DFT results

- amorphous As20Sb20Te60: HSE06 (remark: a learned potential made the glass) calculated band gap excluding tail states 1.281 eV
- amorphous SiAsTeSe (atomic ratio Si:As:Te:Se = 17:33:23.5:26.5): r2SCAN+D3 (remark: a learned potential made the glass) calculated band gap excluding tail states 1.507 eV